r2SCAN with HSE06 band edges run on platinum/cadmium sulfide (0001̄) stack (remark: this method failed a lab check: a barrier's change between two contacts on one III–V crystal; this method failed a lab check: a barrier's change between two nitrides or other such compounds on Si or Ge) finished: Schottky barrier Φn = 0.810 eV, Schottky barrier Φp = 1.35 eV; vs experimental value: Pt on CdS: Schottky barrier for electrons 1.1 eV (300 K, n-type, chemically prepared surface, photoelectric)